{"compound": "HfO2", "space_group": "Pca21", "system": "Sc on Hf's site, net spin 1 μB at charge 0 and 0 μB at charge -1", "method": "DD-r2SCAN", "remark": "the same atoms are lower as another defect; such values missed their lab check", "vertical PL energy, conduction band electron captured by the defect at q = 0 [eV]": 4.34, "E_opt (vertical), hole photoionization to the valence band from charge 0 [eV]": 2.53}
{"compound": "monoclinic zirconium dioxide", "system": "titanium-for-zirconium substitution, net spin moment: 2 μB for charge +2, 1 μB for charge +1", "method": "DD-r2SCAN", "remark": "the same atoms are lower as another defect; such values missed their lab check", "vertical PL energy, conduction band electron captured by the defect at q = +2 [eV]": 4.01}
{"compound": "4H-silicon carbide", "space_group": "P6_3mc, #186", "system": "complex of a vacant carbon site and a nitrogen-for-carbon substitution, h and k C sites, moment 0 μB for q = +1 and 1 μB for q = 0, metastable structure for q = +1", "method": "DFT-r2SCAN", "remark": "such energies were too low in their lab check", "vertical PL energy, conduction band electron captured by the defect at q = +1 [eV]": 0.79, "vertical excitation energy from the defect level to the CBM, initial charge state 0 [eV]": 1.87, "vertical optical emission energy, defect to valence band, charge 0 before capture [eV]": 0.74, "E_opt (vertical), hole photoionization to the valence band from charge +1 [eV]": 1.82}
{"compound": "cubic yttria", "space_group": "Ia-3, #206", "system": "antimony-for-yttrium substitution, Y sublattice position coordinated by 6 O atoms, mean separation 2.28 Å, total spin magnetization 1 μB (charge state -1), 0 μB (charge state -2)", "method": "HISS", "remark": "one charge is never the lowest (negative U); such values missed their lab check", "vertical PL energy, conduction band electron captured by the defect at q = -1 [eV]": 0.36, "vertical excitation energy from the defect level to the CBM, initial charge state -2 [eV]": 2.71}
{"compound": "alpha-quartz silica", "system": "complex of a zirconium-for-silicon substitution and a sulfur-for-oxygen substitution, M_tot = 1 μ_B at q = +3, M_tot = 0 μ_B at q = +2, metastable state at q = +2", "method": "DFT-HSE06", "remark": "it has rearranged away from the named sites; an unsure charge correction; such energies were too low in their lab check", "vertical PL energy, conduction band electron captured by the defect at q = +3 [eV]": 5.25, "E_opt (vertical), hole photoionization to the valence band from charge +3 [eV]": 2.57}
{"compound": "diamond cubic silicon", "system": "complex of interstitial nickel and substitutional indium, net spin moment: 0 μB for charge +1, 1 μB for charge 0", "method": "DFT-r2SCAN", "remark": "such energies were too low in their lab check", "vertical PL energy, conduction band electron captured by the defect at q = +1 [eV]": 0.67, "vertical excitation energy from the defect level to the CBM, initial charge state 0 [eV]": 0.77, "E_opt (vertical), hole photoionization to the valence band from charge +1 [eV]": 0.10}
{"compound": "rutile SnO2", "space_group": "P42/mnm", "system": "Cr on Sn's site, net spin 2 μB at charge +2 and 1 μB at charge +1", "method": "DFT-HSE06", "remark": "the spin is unsure; such energies were too low in their lab check", "vertical PL energy, conduction band electron captured by the defect at q = +2 [eV]": 1.35, "E_opt (vertical), hole photoionization to the valence band from charge +2 [eV]": 1.51}
{"compound": "wurtzite zinc oxide", "system": "arsenic-for-oxygen substitution, M_tot = 1 μ_B at q = +2, M_tot = 2 μ_B at q = +1, metastable state at q = +2", "method": "DD-r2SCAN", "remark": "one charge is never the lowest (negative U); a lower electronic state was found; such values missed their lab check", "vertical PL energy, conduction band electron captured by the defect at q = +2 [eV]": 1.92, "vertical excitation energy from the defect level to the CBM, initial charge state +1 [eV]": 3.20, "vertical optical emission energy, defect to valence band, charge +1 before capture [eV]": 0.15, "E_opt (vertical), hole photoionization to the valence band from charge +2 [eV]": 1.43}
{"compound": "zinc-blende ZnS", "space_group": "F-43m", "system": "Ag on Zn's site, net spin 2 μB at charge +1 and 1 μB at charge 0", "method": "DD-r2SCAN", "remark": "such values missed their lab check", "vertical PL energy, conduction band electron captured by the defect at q = +1 [eV]": 3.52, "E_opt (vertical), hole photoionization to the valence band from charge +1 [eV]": 0.41}
{"compound": "anatase (titanium dioxide)", "system": "vanadium-for-titanium substitution, net spin moment: 1 μB for charge +2, 0 μB for charge +1", "method": "DFT-r2SCAN", "remark": "the same atoms are lower as another defect; one charge would lose its carrier to a band; such energies were too low in their lab check", "vertical PL energy, conduction band electron captured by the defect at q = +2 [eV]": 1.42}
{"compound": "corundum (aluminum oxide)", "system": "complex of a vacant oxygen site and an yttrium-for-aluminum substitution, M_tot = 0 μ_B at q = +2, M_tot = 1 μ_B at q = +1, metastable state at q = +1", "method": "DD-r2SCAN", "remark": "such values missed their lab check", "vertical PL energy, conduction band electron captured by the defect at q = +2 [eV]": 3.88, "vertical excitation energy from the defect level to the CBM, initial charge state +1 [eV]": 6.95, "vertical optical emission energy, defect to valence band, charge +1 before capture [eV]": 3.20, "E_opt (vertical), hole photoionization to the valence band from charge +2 [eV]": 6.27}
{"compound": "zinc-blende ZnSe", "space_group": "F-43m", "system": "As on Se's site, net spin 1 μB at charge 0 and 0 μB at charge -1", "method": "DFT-r2SCAN", "remark": "such energies were too low in their lab check", "vertical PL energy, conduction band electron captured by the defect at q = 0 [eV]": 1.35, "E_opt (vertical), hole photoionization to the valence band from charge 0 [eV]": 0.53}
{"compound": "cubic indium phosphide", "space_group": "F-43m, #216", "system": "rhodium-for-indium substitution, net spin moment: 2 μB for charge 0, 3 μB for charge -1", "method": "DD-r2SCAN", "remark": "the spin is unsure; such values missed their lab check", "vertical PL energy, conduction band electron captured by the defect at q = 0 [eV]": 0.47, "vertical excitation energy from the defect level to the CBM, initial charge state -1 [eV]": 0.82, "vertical optical emission energy, defect to valence band, charge -1 before capture [eV]": 0.65, "E_opt (vertical), hole photoionization to the valence band from charge 0 [eV]": 1.01}
{"compound": "hexagonal lanthana", "system": "antimony-for-lanthanum substitution, M_tot = 1 μ_B at q = -1, M_tot = 0 μ_B at q = -2, metastable state at q = -2", "method": "DFT-HSE06", "remark": "one charge is never the lowest (negative U); the host also self-traps holes; such energies were too low in their lab check", "vertical optical emission energy, defect to valence band, charge -2 before capture [eV]": 2.54, "E_opt (vertical), hole photoionization to the valence band from charge -1 [eV]": 5.01}
{"compound": "gallium antimonide-I", "system": "copper-for-gallium substitution, net spin moment: 1 μB for charge -1, 0 μB for charge -2", "method": "HISS", "remark": "depends on the cell's size; such values missed their lab check", "vertical PL energy, conduction band electron captured by the defect at q = -1 [eV]": 0.76, "vertical excitation energy from the defect level to the CBM, initial charge state -2 [eV]": 0.86, "vertical optical emission energy, defect to valence band, charge -2 before capture [eV]": 0.22, "E_opt (vertical), hole photoionization to the valence band from charge -1 [eV]": 0.31}
{"compound": "zinc-blende GaAs", "space_group": "F-43m", "system": "S on As's site next to a vacancy of Ga, net spin 2 μB at charge 0 and 1 μB at charge -1", "method": "DD-r2SCAN", "remark": "the spin is unsure; such values missed their lab check", "vertical PL energy, conduction band electron captured by the defect at q = 0 [eV]": 0.97, "E_opt (vertical), hole photoionization to the valence band from charge 0 [eV]": 0.38}
{"compound": "ordered Hf0.5Zr0.5O2", "space_group": "Pc, #7", "system": "gold-for-hafnium substitution, M_tot = 1 μ_B at q = -4, M_tot = 0 μ_B at q = -5, metastable state at q = -4", "method": "HISS", "remark": "one charge is never the lowest (negative U); it has rearranged away from the named sites; an unsure charge correction; such values missed their lab check", "vertical PL energy, conduction band electron captured by the defect at q = -4 [eV]": 0.91, "vertical excitation energy from the defect level to the CBM, initial charge state -5 [eV]": 3.23}
{"compound": "wurtzite AlN", "space_group": "P63mc", "system": "Sb on N's site, net spin 1 μB at charge +5 and 0 μB at charge +4, in a metastable form at charge +4", "method": "HISS", "remark": "one charge is never the lowest (negative U); the spin is unsure; an unsure charge correction; such values missed their lab check", "vertical PL energy, conduction band electron captured by the defect at q = +5 [eV]": 4.08, "E_opt (vertical), hole photoionization to the valence band from charge +5 [eV]": 2.54}
{"compound": "tetragonal STO", "system": "ruthenium-for-titanium substitution, net spin moment: 3 μB for charge +1, 2 μB for charge 0", "method": "DFT-r2SCAN", "remark": "depends on the cell's size; may include a distortion of the host itself; such energies were too low in their lab check", "vertical PL energy, conduction band electron captured by the defect at q = +1 [eV]": 0.13, "vertical excitation energy from the defect level to the CBM, initial charge state 0 [eV]": 1.59, "vertical optical emission energy, defect to valence band, charge 0 before capture [eV]": 0.72, "E_opt (vertical), hole photoionization to the valence band from charge +1 [eV]": 2.17}
{"compound": "HfSiO4", "space_group": "I41/amd", "system": "Fe on Hf's site, net spin 5 μB at charge -1 and 4 μB at charge -2", "method": "DFT-HSE06", "remark": "such energies were too low in their lab check", "vertical PL energy, conduction band electron captured by the defect at q = -1 [eV]": 2.30, "vertical excitation energy from the defect level to the CBM, initial charge state -2 [eV]": 4.12, "vertical optical emission energy, defect to valence band, charge -2 before capture [eV]": 3.12, "E_opt (vertical), hole photoionization to the valence band from charge -1 [eV]": 4.94}
{"compound": "zinc-blende gallium phosphide", "space_group": "F-43m, #216", "system": "gallium-on-phosphorus antisite defect, net spin moment: 3 μB for charge +1, 2 μB for charge 0", "method": "DD-r2SCAN", "remark": "the spin is unsure; such values missed their lab check", "vertical PL energy, conduction band electron captured by the defect at q = +1 [eV]": 1.60, "vertical excitation energy from the defect level to the CBM, initial charge state 0 [eV]": 2.18, "vertical optical emission energy, defect to valence band, charge 0 before capture [eV]": 0.18, "E_opt (vertical), hole photoionization to the valence band from charge +1 [eV]": 0.75}
{"compound": "beta-Ga2O3", "space_group": "C2/m", "system": "F on O's site next to a vacancy of Ga, on the Ga site with 4 O neighbours at a mean 1.84 Å and the O site with 3 Ga neighbours at a mean 1.91 Å, net spin 2 μB at charge 0 and 1 μB at charge -1", "method": "DFT-HSE06", "remark": "the host also self-traps holes; such energies were too low in their lab check", "vertical optical emission energy, defect to valence band, charge -1 before capture [eV]": 0.18, "E_opt (vertical), hole photoionization to the valence band from charge 0 [eV]": 2.71}
{"compound": "argutite (germania)", "system": "vanadium-for-germanium substitution, net spin moment: 1 μB for charge 0, 2 μB for charge -1", "method": "DFT-HSE06", "remark": "such energies were too low in their lab check", "vertical PL energy, conduction band electron captured by the defect at q = 0 [eV]": 0.20, "vertical excitation energy from the defect level to the CBM, initial charge state -1 [eV]": 1.98, "vertical optical emission energy, defect to valence band, charge -1 before capture [eV]": 1.79, "E_opt (vertical), hole photoionization to the valence band from charge 0 [eV]": 3.57}
{"compound": "cubic BAs", "space_group": "F-43m", "system": "interstitial H, net spin 1 μB at charge 0 and 0 μB at charge -1, in a metastable form at charge 0", "method": "DFT-r2SCAN", "remark": "such energies were too low in their lab check", "vertical PL energy, conduction band electron captured by the defect at q = 0 [eV]": 0.55, "E_opt (vertical), hole photoionization to the valence band from charge 0 [eV]": 0.83}